{"compound": "Li2BaTa2O7", "space_group": "I4/mmm", "system": "-0.75% uniaxial strain along [110]", "method": "PBE0@PBE", "calculated smallest direct gap [eV]": 5.014}
{"compound": "PtHfS2Se2", "space_group": "Pm", "system": "-3% axial strain in the [010] direction", "method": "GW (G₀W₀@PBE)", "calculated smallest direct gap [eV]": 1.096}